Within HSE06 on r2SCAN+rVV10 geometries, polar orthorhombic (Pca21) Hf0.5Zr0.5O2 with Si on 6.25% of the cation sites (clamped to the polar phase's (111) plane at -1% biaxial strain, in its own lowest orientation, one quasi-random Hf15Zr15Si2O64 cell) (remark: not checked against measurements) is found to have a HOMO offset relative to the polar Pca2_1 film, with levels aligned at the anions of 0.00 eV and a CBM position referenced to the CBM of the polar Pca21 film, using anion alignment of 0.00 eV.
Within HSE06 on r2SCAN+rVV10 geometries, antipolar orthorhombic (Pbca) HfO2 (clamped to the polar phase's (011) plane at -2% biaxial strain, in its own lowest orientation) (remark: not checked against measurements) is found to have a HOMO offset relative to the polar Pca2_1 film, with levels aligned at the anions of -0.15 eV and a CBM position referenced to the CBM of the polar Pca21 film, using anion alignment of -0.18 eV.
the P21/c monoclinic phase of HfO2 with Si dopants occupying 6.25% of cation sites (εxx = εyy = 0% referred to the polar phase's (001) plane, this phase's own lowest-energy orientation, one SQS realization, Hf30Si2O64) was studied in HSE06 on r2SCAN+rVV10 geometries (remark: not checked against measurements), where its HOMO offset relative to the polar Pca2_1 film, with levels aligned at the anions equals 0.12 eV and its CBM position referenced to the CBM of the polar Pca21 film, using anion alignment equals -0.09 eV.
vacancy-compensated Mg-doped HfO2 in the antipolar Pbca structure, 3.12% Mg on cation sites, 1.56% V_O on O sites (εxx = εyy = 0% referred to the polar phase's (111) plane, this phase's own lowest-energy orientation, one SQS realization, Hf31MgO63) was studied in HSE06 on r2SCAN+rVV10 geometries (remark: not checked against measurements), where its HOMO offset relative to the polar Pca2_1 film, with levels aligned at the anions equals -0.09 eV and its CBM position referenced to the CBM of the polar Pca21 film, using anion alignment equals 0.01 eV.
polar orthorhombic (Pca21) HfO2 with Ti on 6.25% of the cation sites (clamped to the polar phase's (111) plane at 0% biaxial strain, in its own lowest orientation, one quasi-random Hf30Ti2O64 cell) was studied in HSE06 on r2SCAN+rVV10 geometries (remark: not checked against measurements), where its HOMO offset relative to the polar Pca2_1 film, with levels aligned at the anions equals 0.00 eV and its CBM position referenced to the CBM of the polar Pca21 film, using anion alignment equals 0.00 eV.
Within HSE06 on r2SCAN+rVV10 geometries, vacancy-compensated Sc-doped Hf0.5Zr0.5O2 in the antipolar Pbca structure, 6.25% Sc on cation sites, 1.56% V_O on O sites (εxx = εyy = -1% referred to the polar phase's (001) plane, this phase's own lowest-energy orientation, one SQS realization, Hf15Zr15Sc2O63) (remark: not checked against measurements) is found to have a HOMO offset relative to the polar Pca2_1 film, with levels aligned at the anions of -0.11 eV and a CBM position referenced to the CBM of the polar Pca21 film, using anion alignment of -0.03 eV.
Within HSE06 on r2SCAN+rVV10 geometries, antipolar orthorhombic (Pbca) HfO2 with Ca on 3.12% of the cation sites and compensating vacancies on 1.56% of the O sites (clamped to the polar phase's (001) plane at +2% biaxial strain, in its own lowest orientation, one quasi-random Hf31CaO63 cell) (remark: not checked against measurements) is found to have a HOMO offset relative to the polar Pca2_1 film, with levels aligned at the anions of -0.08 eV and a CBM position referenced to the CBM of the polar Pca21 film, using anion alignment of 0.54 eV.
Within HSE06 on r2SCAN+rVV10 geometries, polar orthorhombic ZrO2 (space group Pca2_1) with 6.25% of the cations replaced by Y and 6.25% by Ta (εxx = εyy = -2% referred to the polar phase's (001) plane, this phase's own lowest-energy orientation, one SQS realization, Zr28Y2Ta2O64) (remark: not checked against measurements) is found to have a HOMO offset relative to the polar Pca2_1 film, with levels aligned at the anions of -0.04 eV and a CBM position referenced to the CBM of the polar Pca21 film, using anion alignment of -0.06 eV.